Calculations on Ag₂Cs₃Cl₃Br₂ (100) [I4/mmm, no. 139] (slab thickness = 10.2 Å) with LDA (remark: doubtful: it includes the strain energy of another functional's geometry) yield a specific surface energy of 0.23 J/m2.

With LDA, we obtain for Mg₂Ge [P4/nmm, no. 129] a DOS within ~0.4 eV of EF of 0.284 states/eV per atom.

Calculations on InAg₆SrBa [P3m1, no. 156] with HSE06 yield a volume of 24.8 Å^3/atom.

Calculations on SnAg₁₄Ge [Amm2, no. 38] with HISS yield a DOS within ~0.4 eV of EF of 0.246 states/eV per atom.